Fe5Co4 in I4/mmm / r²SCAN / largest atomic moment: 3.09 μB / magnetisation: 2.48 T / size of the spin polarisation at Fermi level: 20 % / lead of parallel spins over the best other order: 101 meV per magnetic atom
V7Te in Fd-3m / r²SCAN (remark: the magnetic order is undecided) / largest atomic moment: 0.61 μB / magnetisation: 0.08 T / size of the spin polarisation at Fermi level: 25 %